{"formula": "m-HfO2", "case": "Se-on-O substitution, Wyckoff 4e, neighbour shell 3 × Hf + 1 × O, d_avg = 2.19 Å", "xc": "r2SCAN with HSE06 band edges", "remark": "such peaks were too low in GaN", "luminescence band maximum for radiative capture of an electron by the defect with charge +2 [eV]": 1.04}
{"formula": "α-AlF3", "sg": "R-3c", "case": "Cl-on-F substitution", "xc": "r2SCAN with HSE06 band edges", "remark": "such peaks were too low in GaN", "luminescence band maximum for radiative capture of an electron by the defect with charge +1 [eV]": 6.31}
{"formula": "cubic Sc2O3", "case": "Cl interstitial defect", "xc": "r2SCAN with HSE06 band edges", "remark": "a lower state may be missing; such peaks were too low in GaN", "luminescence band maximum for radiative capture of an electron by the defect with charge 0 [eV]": 2.42}
{"formula": "ordered Hf0.5Zr0.5O2", "sg": "P21", "case": "Cr-on-Zr substitution, alloy with ordered site occupancies", "xc": "r2SCAN with HSE06 band edges", "remark": "such peaks were too low in GaN; this method missed its lab check on levels", "luminescence band maximum for radiative capture of an electron by the defect with charge 0 [eV]": 2.46}
{"formula": "MgAl2O4 spinel", "case": "Mo-on-Mg substitution", "xc": "r2SCAN with HSE06 band edges", "remark": "such peaks were too low in GaN", "vertical emission energy for radiative hole capture by the +1 state [eV]": 2.81}
{"formula": "ZB GaAs", "case": "B interstitial defect", "xc": "r2SCAN with HSE06 band edges", "remark": "a lower state may be missing; a charge may not be stable; such peaks were too low in GaN", "vertical emission energy for radiative hole capture by the 0 state [eV]": 0.44}
{"formula": "diamond (C)", "case": "Ce substitutional", "xc": "r2SCAN with HSE06 band edges", "remark": "not converged with the cell's size; such peaks were too low in GaN; not checked against measurements", "luminescence band maximum for radiative capture of an electron by the defect with charge +1 [eV]": 3.26}
{"formula": "ferroelectric LiTaO3", "sg": "R3c", "case": "Zn-on-Ta substitution", "xc": "r2SCAN with HSE06 band edges + a polaron self-interaction correction", "remark": "such peaks were too low in GaN", "luminescence band maximum for radiative capture of an electron by the defect with charge -2 [eV]": 2.32}
{"formula": "bixbyite Dy2O3", "case": "W-on-Dy substitution, site 8a, first coordination shell 6 × O, average site–O distance 2.28 Å", "xc": "r2SCAN with HSE06 band edges", "remark": "such peaks were too low in GaN", "vertical emission energy for radiative hole capture by the +2 state [eV]": 1.68}
{"formula": "2H-MoS2", "sg": "P63/mmc", "case": "interstitial Co", "xc": "r2SCAN+rVV10 with HSE06 band edges", "remark": "a lower state may be missing; such peaks were too low in GaN", "vertical emission energy for radiative hole capture by the -1 state [eV]": 0.78}
{"formula": "rhombohedral YOF", "sg": "R-3m", "case": "As on Y's site", "xc": "r2SCAN with HSE06 band edges", "remark": "such peaks were too low in GaN", "luminescence band maximum for radiative capture of an electron by the defect with charge +2 [eV]": 1.64}
{"formula": "ordered Ga0.125Al0.875N", "sg": "Cm", "case": "As-on-Ga substitution, alloy with ordered site occupancies", "xc": "r2SCAN with HSE06 band edges", "remark": "such peaks were too low in GaN", "vertical emission energy for radiative hole capture by the 0 state [eV]": 1.79}